Simulation summary

| compound | case | method | remark | result |
|---|---|---|---|---|
| an isolated pair of neutral La and Tl atoms | lowest electronic state found, relative to the separate atoms | scalar-relativistic MP2 | not checked against measurements; lacks spin-orbit coupling, which matters here | interatomic potential at 1.2 Å 157.7 eV; interatomic potential at 1.3 Å 105.9 eV; interatomic potential at 1.4 Å 72.39 eV; interatomic potential at 1.5 Å 49.94 eV; interatomic potential at 1.6 Å 34.54 eV; interatomic potential at 1.8 Å 16.24 eV |
| isolated neutral Xe–Ta atom pair | zero of energy at infinitely separated atoms, lowest electronic state obtained | scalar-relativistic ωB97M-V | not checked against measurements; lacks spin-orbit coupling, which matters here | interatomic potential at 3.25 Å 0.091 eV; interatomic potential at 3.5 Å 0.021 eV |
| isolated neutral Ar–Pb atom pair | zero of energy at infinitely separated atoms, lowest electronic state obtained | scalar-relativistic r²SCAN | not checked against measurements; lacks spin-orbit coupling, which matters here | interatomic potential at 1 Å 182.4 eV; interatomic potential at 1.1 Å 123.4 eV; interatomic potential at 1.2 Å 84.71 eV; interatomic potential at 1.3 Å 58.57 eV; interatomic potential at 1.4 Å 40.61 eV; interatomic potential at 1.5 Å 28.19 eV |
| isolated neutral Nb–Re atom pair | zero of energy at infinitely separated atoms, lowest electronic state obtained | scalar-relativistic PBE0 | not checked against measurements | interatomic potential at 0.8 Å 621.2 eV; interatomic potential at 0.9 Å 367.0 eV; interatomic potential at 1 Å 217.7 eV |
| isolated neutral Fe–Cs atom pair | zero of energy at infinitely separated atoms, lowest electronic state obtained | scalar-relativistic PBE0 | not checked against measurements | interatomic potential at 0.7 Å 669.2 eV; interatomic potential at 0.8 Å 412.3 eV; interatomic potential at 0.9 Å 253.4 eV; interatomic potential at 1 Å 156.3 eV; interatomic potential at 1.1 Å 99.25 eV; interatomic potential at 1.2 Å 65.00 eV |
| isolated neutral B–Ti atom pair | zero of energy at infinitely separated atoms, lowest electronic state obtained | scalar-relativistic Hartree-Fock | not checked against measurements | interatomic potential at 0.1 Å 8170.3 eV; interatomic potential at 0.125 Å 5748.3 eV; interatomic potential at 0.15 Å 4252.6 eV; interatomic potential at 0.2 Å 2530.6 eV; interatomic potential at 0.25 Å 1599.0 eV; interatomic potential at 0.3 Å 1057.0 eV |
| an isolated pair of neutral Tc and Bi atoms | lowest electronic state found, relative to the separate atoms | scalar-relativistic MP2 | not checked against measurements; lacks spin-orbit coupling, which matters here; less sure, as one determinant describes the pair poorly | interatomic potential at 1.6 Å 24.98 eV |
| isolated neutral Co–Sb atom pair | zero of energy at infinitely separated atoms, lowest electronic state obtained | scalar-relativistic r²SCAN | not checked against measurements; r2SCAN's free Co atom has a configuration that isn't the lowest in CCSD(T) | interatomic potential at 1.6 Å 9.057 eV; interatomic potential at 1.8 Å 1.965 eV; interatomic potential at 2 Å -0.886 eV; interatomic potential at 2.2 Å -1.910 eV |
| isolated neutral Ne–P atom pair | zero of energy at infinitely separated atoms, lowest electronic state obtained | scalar-relativistic ωB97M-V | not checked against measurements | interatomic potential at 1.4 Å 6.582 eV; interatomic potential at 1.5 Å 4.880 eV; interatomic potential at 1.6 Å 3.765 eV; interatomic potential at 1.8 Å 2.525 eV; interatomic potential at 2 Å 1.560 eV; interatomic potential at 2.2 Å 0.835 eV |
| isolated neutral Mn–I atom pair | zero of energy at infinitely separated atoms, lowest electronic state obtained | scalar-relativistic LDA | not checked against measurements | interatomic potential at 2.2 Å -2.740 eV |
| an isolated pair of neutral Zr and Hg atoms | lowest electronic state found, relative to the separate atoms | scalar-relativistic r²SCAN | not checked against measurements; r2SCAN's free Zr atom has a configuration that isn't the lowest in CCSD(T) | interatomic potential at 1.8 Å 10.47 eV; interatomic potential at 2 Å 4.489 eV; interatomic potential at 2.2 Å 1.607 eV; interatomic potential at 2.4 Å 0.264 eV; interatomic potential at 2.6 Å -0.306 eV; interatomic potential at 2.8 Å -0.495 eV |
| isolated neutral Sn–Te atom pair | zero of energy at infinitely separated atoms, lowest electronic state obtained | scalar-relativistic Hartree-Fock | not checked against measurements | interatomic potential at 2.4 Å -1.720 eV |
| isolated neutral K–Cd atom pair | zero of energy at infinitely separated atoms, lowest electronic state obtained | scalar-relativistic ωB97M-V | not checked against measurements | interatomic potential at 1.2 Å 64.13 eV; interatomic potential at 1.3 Å 44.56 eV; interatomic potential at 1.4 Å 31.25 eV; interatomic potential at 1.5 Å 22.15 eV; interatomic potential at 1.6 Å 15.92 eV; interatomic potential at 1.8 Å 8.605 eV |
| isolated neutral Cl–W atom pair | zero of energy at infinitely separated atoms, lowest electronic state obtained | scalar-relativistic r²SCAN | not checked against measurements | interatomic potential at 0.3 Å 7337.4 eV; interatomic potential at 0.35 Å 4903.8 eV; interatomic potential at 0.4 Å 3392.5 eV; interatomic potential at 0.45 Å 2388.3 eV; interatomic potential at 0.5 Å 1711.5 eV; interatomic potential at 0.6 Å 939.0 eV |
| isolated neutral Cr–Sn atom pair | zero of energy at infinitely separated atoms, lowest electronic state obtained | scalar-relativistic MP2 | not checked against measurements | interatomic potential at 2.4 Å -0.836 eV |
| isolated neutral He–Fe atom pair | zero of energy at infinitely separated atoms, lowest electronic state obtained | scalar-relativistic MP2 | not checked against measurements | interatomic potential at 1.2 Å 4.052 eV; interatomic potential at 1.3 Å 2.775 eV; interatomic potential at 1.4 Å 1.954 eV; interatomic potential at 1.5 Å 1.484 eV; interatomic potential at 1.6 Å 1.217 eV; interatomic potential at 1.8 Å 0.966 eV |
| isolated neutral He–S atom pair | zero of energy at infinitely separated atoms, lowest electronic state obtained | scalar-relativistic Hartree-Fock | not checked against measurements | interatomic potential at 0.25 Å 538.7 eV; interatomic potential at 0.3 Å 385.5 eV; interatomic potential at 0.35 Å 283.9 eV; interatomic potential at 0.4 Å 210.6 eV; interatomic potential at 0.45 Å 156.6 eV; interatomic potential at 0.5 Å 116.6 eV |
| isolated neutral Ru–Cs atom pair | zero of energy at infinitely separated atoms, lowest electronic state obtained | scalar-relativistic ωB97M-V | not checked against measurements | interatomic potential at 1.4 Å 46.62 eV; interatomic potential at 1.5 Å 29.53 eV; interatomic potential at 1.6 Å 18.19 eV; interatomic potential at 1.8 Å 5.991 eV; interatomic potential at 2 Å 1.089 eV; interatomic potential at 2.2 Å -0.533 eV |
| isolated neutral He–Ge atom pair | zero of energy at infinitely separated atoms, lowest electronic state obtained | scalar-relativistic LDA | not checked against measurements | interatomic potential at 0.3 Å 537.0 eV; interatomic potential at 0.35 Å 368.9 eV; interatomic potential at 0.4 Å 264.9 eV; interatomic potential at 0.45 Å 196.7 eV; interatomic potential at 0.5 Å 149.4 eV; interatomic potential at 0.6 Å 88.64 eV |
| isolated neutral As–Pt atom pair | zero of energy at infinitely separated atoms, lowest electronic state obtained | scalar-relativistic CCSD(T) | not checked against measurements; lacks spin-orbit coupling, which matters here | interatomic potential at 1.1 Å 127.8 eV; interatomic potential at 1.2 Å 78.58 eV; interatomic potential at 1.3 Å 47.50 eV; interatomic potential at 1.4 Å 27.91 eV; interatomic potential at 1.5 Å 15.49 eV; interatomic potential at 1.6 Å 7.617 eV |
| an isolated pair of neutral Y and Sn atoms | lowest electronic state found, relative to the separate atoms | scalar-relativistic LDA | not checked against measurements | interatomic potential at 0.7 Å 970.6 eV; interatomic potential at 0.8 Å 580.4 eV; interatomic potential at 0.9 Å 357.6 eV; interatomic potential at 1 Å 229.6 eV; interatomic potential at 1.1 Å 152.1 eV; interatomic potential at 1.2 Å 102.5 eV |
| an isolated pair of neutral V and Sb atoms | lowest electronic state found, relative to the separate atoms | scalar-relativistic Hartree-Fock | not checked against measurements | interatomic potential at 1.2 Å 78.88 eV; interatomic potential at 1.3 Å 53.23 eV; interatomic potential at 1.4 Å 36.37 eV; interatomic potential at 1.5 Å 24.93 eV; interatomic potential at 1.6 Å 17.28 eV; interatomic potential at 1.8 Å 8.506 eV |
| isolated neutral Ge–Ru atom pair | zero of energy at infinitely separated atoms, lowest electronic state obtained | scalar-relativistic r²SCAN | not checked against measurements | interatomic potential at 0.3 Å 8835.3 eV; interatomic potential at 0.35 Å 5913.8 eV; interatomic potential at 0.4 Å 4105.1 eV; interatomic potential at 0.45 Å 2965.3 eV; interatomic potential at 0.5 Å 2146.9 eV; interatomic potential at 0.6 Å 1124.6 eV |
| isolated neutral Mg–Sr atom pair | zero of energy at infinitely separated atoms, lowest electronic state obtained | scalar-relativistic MP2 | not checked against measurements; less sure, as one determinant describes the pair poorly | interatomic potential at 2 Å 6.134 eV |
| isolated neutral Nb–Tc atom pair | zero of energy at infinitely separated atoms, lowest electronic state obtained | scalar-relativistic LDA | not checked against measurements | interatomic potential at 0.3 Å 10495.8 eV; interatomic potential at 0.35 Å 7131.2 eV; interatomic potential at 0.4 Å 5059.2 eV; interatomic potential at 0.45 Å 3544.4 eV; interatomic potential at 0.5 Å 2548.9 eV; interatomic potential at 0.6 Å 1430.5 eV |
| an isolated pair of neutral Nb and Ru atoms | lowest electronic state found, relative to the separate atoms | scalar-relativistic LDA | not checked against measurements | interatomic potential at 0.3 Å 10681.5 eV; interatomic potential at 0.35 Å 7279.9 eV; interatomic potential at 0.4 Å 5136.4 eV; interatomic potential at 0.45 Å 3601.2 eV; interatomic potential at 0.5 Å 2599.4 eV; interatomic potential at 0.6 Å 1465.5 eV |
| isolated neutral Cr–Os atom pair | zero of energy at infinitely separated atoms, lowest electronic state obtained | scalar-relativistic r²SCAN | not checked against measurements; lacks spin-orbit coupling, which matters here | interatomic potential at 1 Å 128.6 eV; interatomic potential at 1.1 Å 75.12 eV; interatomic potential at 1.2 Å 42.69 eV; interatomic potential at 1.3 Å 23.15 eV; interatomic potential at 1.4 Å 11.66 eV; interatomic potential at 1.5 Å 5.089 eV |
| an isolated pair of neutral O and Ca atoms | lowest electronic state found, relative to the separate atoms | scalar-relativistic MP2 | not checked against measurements | interatomic potential at 0.35 Å 1031.4 eV; interatomic potential at 0.4 Å 752.3 eV; interatomic potential at 0.45 Å 565.7 eV; interatomic potential at 0.5 Å 427.8 eV; interatomic potential at 0.6 Å 238.2 eV; interatomic potential at 0.7 Å 131.2 eV |
| isolated neutral Cs–Re atom pair | zero of energy at infinitely separated atoms, lowest electronic state obtained | scalar-relativistic PBE0 | not checked against measurements | interatomic potential at 0.9 Å 510.9 eV; interatomic potential at 1 Å 325.7 eV; interatomic potential at 1.1 Å 210.7 eV |
| isolated neutral Ti–Zr atom pair | zero of energy at infinitely separated atoms, lowest electronic state obtained | scalar-relativistic CCSD(T) | not checked against measurements; less sure, as one determinant describes the pair poorly | interatomic potential at 1.6 Å 3.876 eV; interatomic potential at 2 Å -1.304 eV |
| an isolated pair of neutral F and Ta atoms | lowest electronic state found, relative to the separate atoms | scalar-relativistic r²SCAN | not checked against measurements; lacks spin-orbit coupling, which matters here | interatomic potential at 0.8 Å 161.7 eV; interatomic potential at 0.9 Å 93.68 eV; interatomic potential at 1 Å 53.93 eV; interatomic potential at 1.1 Å 29.90 eV; interatomic potential at 1.2 Å 14.91 eV; interatomic potential at 1.3 Å 5.539 eV |
| isolated neutral Mn–Br atom pair | zero of energy at infinitely separated atoms, lowest electronic state obtained | scalar-relativistic PBE0 | not checked against measurements | interatomic potential at 0.6 Å 807.0 eV; interatomic potential at 0.7 Å 483.2 eV; interatomic potential at 0.8 Å 293.6 eV; interatomic potential at 0.9 Å 179.9 eV; interatomic potential at 1 Å 111.8 eV; interatomic potential at 1.1 Å 71.26 eV |